When a substitutional Si dopant complexed with a substitutional Si dopant in cubic diamond (carbon) is calculated with DFT-HSE06, the E(+/0) - E_VBM is 0.36 eV, the E_CBM - E(+/0) is 4.95 eV, the E(0/2-) - E_VBM is 5.14 eV and the E_CBM - E(0/2-) is 0.16 eV.

We ran DFT-r2SCAN on a (0001)-oriented D019 Co3Pt surface (Co3Pt termination above Co3Pt) and found that its workfunction is 4.91 eV.

When a Zn-on-Te antisite in monoclinic Mg2ZnTe3 (Cc) (Wyck. 4a, frac. coords. 0.38 0.08 0.14) is calculated with r2SCAN+rVV10 with HSE06 band edges, the E(-/2-) - E_VBM is 2.64 eV and the E_CBM - E(-/2-) is 0.29 eV.

We ran r2SCAN with HSE06 band edges on Sn on Bi's site in Bi2P4O13 (C2/c) (remark: further charges may be stable) and found that its E(+/-) - E_VBM is 2.75 eV and its E_CBM - E(+/-) is 3.58 eV.

We ran DFT-HSE06 on the (1-10) surface of CuC2NH2Br (P-1) (ending in H over H, from the bulk band edges) and found that its electron affinity (EA) is 3.38 eV.

When a Te-site vacancy in cubic Cd7ZnTe8 (F-43m) (16e Wyckoff site, (x, y, z) = (0.38, 0.38, 0.38)) is calculated with r2SCAN+rVV10 with HSE06 band edges (remark: further charges may be stable), the E(2+/0) - E_VBM is 0.73 eV and the E_CBM - E(2+/0) is 0.87 eV.

We ran r2SCAN+rVV10 on orthorhombic Sr3AsO (Cmcm) and found that its exfoliation energy is 68.6 meV/Å^2, its E_exf is 164 meV/atom, its single-layer electronic density of states at the Fermi energy is 0.72 per eV per atom, its single-layer work function Φ is 3.55 eV and its monolayer thickness t (top to bottom atomic plane) is 8.15 angstrom.

When a random alloy of MoTe1.867O0.133 (P63/mmc) is calculated with DFT-HSE06 (remark: The cell didn't keep the structure that is given, since its atoms moved up to 0.9 Å from their sites, so its values are those of a distorted form), the theoretical Eg is 1.21 eV.

When substitutional In on the Si site in monoclinic Ti2Pt2SnSi (Pm) (1b (0.62 0.5 0.37), allowed μi giving the lowest defect E_form) is calculated with r2SCAN with HSE06 band edges, the formation energy (EF = Eg/2) is -0.26 eV.

When a (001)-oriented orthorhombic ZrGa2 surface (Cmmm) (Zr2Ga termination above 3 Ga) is calculated with DFT-r2SCAN, the workfunction is 4.22 eV.

When a (010) slab of petedunnite (CaZnSi2O6) (half a plane of O termination above Ca, from the bulk band edges) is calculated with DFT-HSE06, the electron affinity (EA) is 2.04 eV.

We ran DFT-HSE06 on substitutional S on the O site complexed with substitutional Cl on the O site in beta-gallium oxide and found that its pair binding energy (Fermi level in the middle of the gap, positive if bound) is 0.01 eV, its pair binding energy (Fermi level at the conduction band minimum, positive if bound) is 0.01 eV and its pair binding energy (neutral pair from neutral constituents, positive if bound) is 0.01 eV.